Computed values

crystal, space group, functional, remark, energy of mixing from SnSi6C and SnGe6C in the Pm structure [meV/atom]
SnSi2Ge4C, Pm, LDA, doubtful: it includes the strain energy of another functional's geometry, 33.64